Computed values

Nb$_{5}$Pt$_{2}$ (I4/mmm) was studied in r2SCAN meta-GGA, where its density ρ equals 11.68 g/cm3, its average nearest-neighbour interatomic distance equals 2.765 Å, its unit-cell parameter a equals 3.345 Å, its lattice constant c equals 21.72 Å and its mean distance between the platinum site and the 14 closest atoms equals 2.975 Å.

Mo4CrAlN2 (P-6m2) was studied in GGA-PBEsol, where its density ρ equals 8.285 g/cm3, its average nearest-neighbour interatomic distance equals 2.275 Å, its unit-cell parameter a equals 2.828 Å, its lattice constant c equals 14.20 Å and its mean distance between the molybdenum site and the 3 closest atoms equals 2.123 Å.

Within r2SCAN meta-GGA, CdSn$_{3}$Se$_{4}$ (R-3m) (R3m ordered phase, 12% dissimilar pairs) is found to have a density ρ of 6.223 g/cm3, an average nearest-neighbour interatomic distance of 2.959 Å, a unit-cell parameter a of 4.203 Å and a lattice constant c of 82.11 Å.

Within HSE06 hybrid DFT, Ca$_{3}$Y$_{2}$MoO$_{9}$ (P-3m1) is found to have a density ρ of 4.097 g/cm3, an average nearest-neighbour interatomic distance of 2.127 Å, a unit-cell parameter a of 5.946 Å, a lattice constant c of 7.122 Å and a mean distance between the calcium site and the 12 closest atoms of 2.951 Å.

Ga3Al2N2Sb3 (Cm) was studied in r2SCAN meta-GGA, where its density ρ equals 5.415 g/cm3, its average nearest-neighbour interatomic distance equals 2.174 Å, its unit-cell parameter a equals 20.06 Å, its cell parameter along the b axis equals 3.814 Å, its lattice constant c equals 5.465 Å and its angle between the a and c axes of the conventional cell equals 105.7 deg.

GaP$_{5}$ (C2/c) (under an applied pressure of 6 GPa) was studied in rev-vdW-DF2, where its density ρ equals 3.955 g/cm3, its average nearest-neighbour interatomic distance equals 2.316 Å and its average P-site bond length (first coordination sphere) equals 2.935 Å.

Within GGA-PBEsol, Fe$_{14}$MnCo (I4/mmm) is found to have a density ρ of 8.556 g/cm3, an average nearest-neighbour interatomic distance of 2.413 Å, a unit-cell parameter a of 5.580 Å, a lattice constant c of 11.17 Å and a mean distance between the manganese site and the 8 closest atoms of 2.411 Å.

Within GGA-PBEsol, Na$_{2}$AlGaS$_{4}$ (C2) is found to have a density ρ of 2.670 g/cm3, an average nearest-neighbour interatomic distance of 2.430 Å, a unit-cell parameter a of 12.90 Å, a cell parameter along the b axis of 4.406 Å, a lattice constant c of 6.097 Å and an angle between the a and c axes of the conventional cell of 103.5 deg.

Within rev-vdW-DF2, TaV2S3Se3 (Cm) is found to have a density ρ of 5.880 g/cm3, an average nearest-neighbour interatomic distance of 2.434 Å, a unit-cell parameter a of 12.48 Å, a cell parameter along the b axis of 3.301 Å, a lattice constant c of 9.748 Å and an angle between the a and c axes of the conventional cell of 120.0 deg.

LiZnIn (C2/m) was studied in GGA-PBEsol, where its density ρ equals 5.699 g/cm3, its average nearest-neighbour interatomic distance equals 2.687 Å, its unit-cell parameter a equals 9.971 Å, its cell parameter along the b axis equals 4.557 Å, its lattice constant c equals 5.942 Å and its angle between the a and c axes of the conventional cell equals 126.1 deg.

Within r2SCAN+D3(BJ), V5S4Se6 (P3m1) is found to have a density ρ of 5.130 g/cm3, an average nearest-neighbour interatomic distance of 2.396 Å, a unit-cell parameter a of 3.264 Å, a lattice constant c of 30.05 Å and a mean distance between the vanadium site and the 6 closest atoms of 2.416 Å.

TaAu$_{3}$ (Pm-3m) was studied in r2SCAN meta-GGA, where its density ρ equals 18.07 g/cm3, its average nearest-neighbour interatomic distance equals 2.927 Å, its unit-cell parameter a equals 4.139 Å and its mean distance between the gold site and the 12 closest atoms equals 2.927 Å.